Calculated properties

Task: estimate the PW6B95-D3(BJ)//ωB97X-D3(BJ) result for the reaction CpRh(CO)2(g) + CH3CH2OH(g) → Rh(CH3CH2O)(CO)2(g) + C5H6(g) (remark: the same calculation in ωB97M-V missed its lab check on transition metals' reaction enthalpies).
Answer: reaction enthalpy at 298 K 151.6 kJ/mol

Q: What does rev-vdW-DF2//r²SCAN+rVV10 give for the reaction SiH3* → SiH2* + H* (decomposition of an adsorbed fragment; the group's H moves to a surface P atom that is three or more bonds from its site, and its Si atom bonds to a surface In atom that is two bonds from its site) at two bonded surface atoms (In-SiH3 and P-H) on otherwise unpassivated InP(110) surface (1.47 nm² slab cell) (remark: not checked against measurements)?
A: The reaction energy is 0.57 eV and the reaction energy (to the product, at the best site found) is 0.30 eV.

Task: estimate the r²SCAN on r²SCAN+rVV10 geometries result for a surface O atom (bonded to H and Zn, and to In of the adsorbate; accepting an H bond from O; 0.1 Å above the adsorbate-free surface's top heavy atom) beside the adsorbed product of the step O-H* + InMe3 → O-InMe2* + CH4 on hydroxylated wurtzite ZnO(10-10) with 3.0 terminal OH, 3.0 bridging OH and 3.0 H2O per nm² (0.75 nm⁻² coverage) (remark: the product may have lower forms).
Answer: Bader charge of O (ground state) -1.29 e and Bader charge of O (with the core hole, counting its charge) -1.00 e

Q: What does r2SCAN give for a Zn atom (bonded to 4 O; 3.50 Å from the defect) at an O vacancy (charge +2; the missing O was bonded to 2 In and 2 Zn; nearest metals Zn at 2.2 Å, Zn at 2.7 Å, In at 2.8 Å, In at 3.0 Å and Zn at 3.1 Å) in a-In-Zn-O (cation ratio In:Zn = 1:2) (remark: not checked against measurements; a learned potential made the glass; without the cell's charged background, about 0.2 eV higher per unit of positive charge; with the core hole its sign may differ)?
A: The initial-state Zn 1s binding-energy shift (relative to its element's mean in the defect-free film) is 0.16 eV and the initial-state Zn 1s binding-energy shift (relative to the same atom without the defect) is 0.17 eV.

Q: What does r²SCAN+rVV10 on rev-vdW-DF2 geometries give for an ordered monolayer of the phosphonic acid C11H25O4P (R-PO(OH)2 → RPO3H* + H*, R = 11-hydroxyundecyl, H* on a surface anion) on clean rutile TiO2 (110) surface (areal density 3.49 nm⁻², 2-molecule supercell) (remark: not checked against measurements; sensitive to the slab's thickness; protons moved, so the layer isn't quite the equation's product)?
A: The reaction energy per molecule (from the uncoated surface and the gas, negative if favourable) is -3.63 eV.

Q: What does harmonic transition-state theory on rev-vdW-DF2 give for the elementary step WI2* + * → WI* + I* on W(110) (remark: this method missed its lab check on barriers; a pose with a barely broken bond is lower; the barrier may be too low, as DFT didn't follow the whole path)?
A: The log10 of the backward rate constant in s⁻¹ (300 °C, per site at unit coverages) is 13.1.

Q: What does HSE06 give for a pair made of nitrogen substituting for oxygen and a lithium interstitial in monoclinic HfO2 (P21/c, no. 14) (charge +1, spin 1/2, on the O site with 3 Hf at a mean 2.08 Å, about C1 symmetry, nucleus: N with 1 Li at 2.11 Å and 3 Hf at 2.14 to 2.22 Å, part of the defect and with the most spin) (remark: this charge is never the stable one)?
A: The net p spin on the atom (in its PAW sphere) is 0.523 electrons.

Q: What does r2SCAN give for MgZnO2 (Pmc21) with Sb on 6.25% of the Zn sites (1.3×10²¹ cm⁻³) (ordered alloy, periodic array of neutral dopants, at the undoped r2SCAN lattice, site symmetry m, no spin-orbit coupling) (remark: not checked against measurements; another form is close in energy, and other methods may prefer it; the Fermi level is uncertain)?
A: The Fermi level above the conduction band edge is 0.682 eV.

Task: estimate the r²SCAN molecular dynamics result for the recoil ejection of Br from the surface of hydroxylated α-Al2O3(0001), with 15.3 bridging OH per nm², then modified (OH replaced by Br: 0.7 per nm²) (outermost Br atom with 1 Br-Al bond to the surface, recoil along the outward surface normal, 1.37 nm² cell, 0 K) (remark: not checked against measurements).
Answer: outward kinetic energy left to the Br once it has escaped (estimated after a recoil of 5.904 eV) 0.43 eV and outward kinetic energy left to the Br once it has escaped (estimated after a recoil of 7.103 eV) 1.62 eV

Q: What does HSE06 give for bismuth substituting for silicon in N2OSi2 (Cmc21, no. 36) (most stable configuration of each charge state) (remark: the supercell may bias an open shell's anisotropy; not checked against measurements)?
A: The change in formation energy at a hydrostatic volume change of -1.5% (charge 0) is 175 meV, the change in formation energy at a hydrostatic volume change of +1.5% (charge 0) is -194 meV, the change in formation energy at -2% biaxial strain in the (001) plane (charge 0) is 402 meV, the change in formation energy at +2% biaxial strain in the (001) plane (charge 0) is -554 meV, the change in formation energy at -1% strain under uniaxial stress along [100] (charge 0) is 135 meV and the change in formation energy at +1% strain under uniaxial stress along [100] (charge 0) is -147 meV.

Task: estimate the r²SCAN+rVV10 result for a bilayer of GaSe-type Ga2SSe (S-Ga-Ga-Se from the bottom) on PtSe2 with its upper layer shifted 5/6 of the cell's long diagonal from AbC CbbC stacking (stacking letters from the bottom up, uppercase anions and lowercase cations, common strained lattice, AbC AccA at a shift of 1/3) (remark: not checked against measurements).
Answer: energy relative to AbC AccA stacking 47.43 meV per unit cell, interlayer spacing between the facing atomic planes 3.558 Å and electrostatic potential step (vacuum above minus below) 290.9 mV

Task: estimate the PBE0-D3(BJ)//ωB97X-D3(BJ) result for the gas-phase silylation reaction Pt(CH3)2(CO)2 + Si2H6 → Pt(SiH3)(CH3)(CO)2 + SiH3CH3 (remark: not checked against measurements; a far lower saddle may exist).
Answer: transition-state enthalpy at 298 K (relative to the separated reactants, singlet path, step 1 of 2) 79.3 kJ/mol

Q: What does ωB97M-V/SMD//B3LYP-D4 give for the aqueous cleavage of the B-O bond of BF2-OSi(OH)3 (a cluster model of borosilicate glass) by H2PO4⁻ (3 further explicit waters, etchant at 1 mol/L, associative path) (remark: this method missed its lab check; rough, as its top isn't a saddle)?
A: The Gibbs energy barrier at 25 °C (largest rise from the reactants or any minimum reached first) is 72.3 kJ/mol and the log10 of the Eyring rate per bond in s⁻¹ (25 °C, 1 mol/L of etchant) is 0.1.

Q: What does HSE06 give for a pair made of boron substituting for aluminum and the nitrogen self-interstitial in AlN (charge +1, spin 1, about Cs symmetry, nucleus: B with 4 N at 1.61 to 1.63 Å, part of the defect, 1.62 Å from the atom with the most spin) (remark: the ground state is unsure; in a test radical the isotropic part was over 25% off the all-electron value)?
A: The isotropic ¹¹B hyperfine coupling a is 12.6 MHz and the axial ¹¹B hyperfine coupling b (A∥ = a + 2b) is 4.98 MHz.

Task: estimate the r²SCAN on HSE06 geometries result for a pair made of aluminum substituting for zirconium and a vacancy on the oxygen sublattice in monoclinic O2Zr (P21/c, no. 14) (charge +2, spin 1/2, on the O site with 3 Zr at a mean 2.09 Å, about C1 symmetry, nucleus: Al with 5 O at 1.85 to 1.91 Å, part of the defect, 1.86 Å from the atom with the most spin).
Answer: quadrupole coupling eQVzz/h of ²⁷Al 5.22 MHz and net spin on the atom (in its Voronoi cell) -0.010 electrons

Task: estimate the HSE06 on r²SCAN geometries result for a Ga atom (bonded to 5 O; 3.73 Å from the defect) at an O vacancy holding one H (charge -1; as H on metal; the missing O was bonded to 2 In, 1 Ga and 1 Zn; nearest metals In at 1.7 Å, Zn at 2.2 Å, Ga at 2.3 Å, In at 3.1 Å and Ga at 3.4 Å) in non-crystalline In–Ga–Zn oxide with [In]:[Ga]:[Zn] = 2:3:1 (remark: such values missed their lab check; a learned potential made the glass; it may ionize in a larger cell; metals trap two of the electrons, and in HSE06 such forms are almost never as stable as charge +1).
Answer: quadrupole coupling C_Q of ⁷¹Ga 13.3 MHz

Q: What does r²SCAN+rVV10 give for a free-standing (010) slab of polar orthorhombic (Pca21) ZrO2 with 6 cation layers (yttrium substituted for zirconium in the second cation layer, 2 Y and 1 oxygen vacancy per 54 Å² (2×1) cell, bare surfaces, polar axis along c) (remark: not checked against measurements; the doped film is only metastable)?
A: The solution energy (taking up bixbyite Y2O3 and giving off monoclinic ZrO2) is -0.008 eV per Y and the change on doping in the vacuum-level step (face near the dopants minus far face) is 0.31 eV.

Task: estimate the r²SCAN+rVV10 result for the reaction O-H* + O-SiMe2Cl* → (O)2SiMe2* + HCl (later ligand exchange; following O-H* + SiMe2Cl2 → O-SiMe2Cl* + HCl; the grafted Si is bonded to one O of the surface) on amorphous SiO2 with a surface OH concentration of 4.1 per nm² (1.45 nm² slab cell) (remark: one patch of a glass that a learned potential made).
Answer: lower bound on the transition state's imaginary frequency 97 cm-1

Q: What does RPBE on r²SCAN geometries give for a manganese interstitial in Hf (P63/mmc, no. 194) (remark: not checked against measurements)?
A: The solution energy (against bulk Mn) is 1.89 eV.

Q: What does PBEsol give for the band of the Si-H stretch of SiH bonded to three Si (2 modes per cell) beside the reacting site before the step SiH2Cl2(g) → SiH2Cl* + Cl* (at two bonded surface atoms (bare Si and bare Si)) on otherwise H-terminated Si(110) (lateral cell size 1.3 nm²) (remark: not checked against measurements)?
A: The infrared intensity (per cell, field normal to the surface) is 14 km/mol.

Q: What does r²SCAN molecular dynamics give for one impact of a neutral 35 eV Ar atom on freestanding 1L h-BN (normal incidence, aimed 0.1 Å from the highest B atom, on a line passing 0.10 Å from an B at the top and 1.38 Å from an N at the top, slab at 0 K, depths below the host's highest atom, negative above it) (remark: one trajectory, not a mean)?
A: The gain in potential energy (at 65.9 fs) is 19.88 eV, the gain in potential energy (at 107.3 fs) is 16.32 eV, the gain in potential energy (at 134.6 fs) is 15.28 eV, the gain in potential energy (at 175.6 fs) is 17.09 eV and the gain in potential energy (at 255.8 fs) is 12.84 eV.

Task: estimate the B3LYP-D4/C-PCM with no outer waters result for aqueous [Pt(HSO4)(H2O)3]⁺ (square planar, singlet, ligand bound by 1 sulfuryl O, protonated at sulfuryl O; ligand, in any protonation state: sulfate).
Answer: highest harmonic wavenumber 3755 cm-1

Task: estimate the rev-vdW-DF2 result for an ordered monolayer of the sulfonic acid C12H26O3S (R-SO3H → RSO3* + H*, R = dodecyl, H* on a surface anion) on bare β-Ga2O3(010) (areal density 2.91 nm⁻², 2-molecule supercell) (remark: this kind of calculation missed its lab check; such tilts were far too large).
Answer: mean tilt of the tails from the surface normal 57 degrees

Task: estimate the ωB97M-V//r²SCAN+rVV10 result for the ligand transfer F* + HCl → Cl* + HF, which hands Cl to a top Y atom (originally bonded to 8 F) on YF3(010) (lateral cell area of 1.66 nm²) (remark: r2SCAN+rVV10 missed its lab check on barriers; a lower path may exist; a more strongly bound state lies off this path).
Answer: overall barrier (largest rise from any state to a later one, desorption included) 0.61 eV